Computed values

At the r²SCAN level, Zn2Rh3Hf2 (C2/m) shows a density of states at the Fermi energy including spin-orbit interaction of 0.37 per eV per atom and a cohesive energy including spin-orbit coupling of 5.16 eV/atom.
At the r²SCAN level, Cu6YSi2 (P4/mmm) shows an interband part of Im ε(ω) at a photon energy of 0.5 eV of 69, an interband part of Im ε(ω) at a photon energy of 0.75 eV of 47, an interband part of Im ε(ω) at a photon energy of 1 eV of 27, an interband part of Im ε(ω) at a photon energy of 1.25 eV of 20, an interband part of Im ε(ω) at a photon energy of 1.5 eV of 19 and an interband part of Im ε(ω) at a photon energy of 2 eV of 11.
According to r²SCAN, Sc3O4I (Cmcm) has an electronic band gap at the r2SCAN level without SOC of 3.86 eV.
At the r²SCAN level, In3Ag2Mg3 (R32) shows a 4d-projected local density of states at the Fermi level per eV per silver atom of 0.056, a 5s-projected local density of states at the Fermi level per eV per indium atom of 0.13 and a 5p-projected local density of states at the Fermi level per eV per indium atom of 0.53.
According to HSE, Sn2MnF11 (C2) has a size of the largest magnetic moment inside any manganese atomic sphere of 3.29 Bohr magnetons.
According to r²SCAN+rVV10 shifted to the HSE06 gap, SnU3Rb2S8 (R3m) has an ordinary refractive index at 589 nm of 3.28 and a c-axis refractive index at 589 nm of 2.09.
At the r²SCAN+rVV10 level, Dy2LaCs3Se6 (C2/m) shows a m*_h,a of 0.66 mₑ, a b-axis hole effective mass of 0.66 mₑ and a m_h* (⊥ ab plane) of 4.1 mₑ.
According to r²SCAN+rVV10, C4H4O4Pb (P2_1/c) has a G of 10.3 GPa, a Young's modulus E of 27.1 GPa, a transverse contraction ratio of 0.31, a ρ of 3.98 g/cc, an inverse volume compressibility of 24.4 GPa and an A_U of 1.5.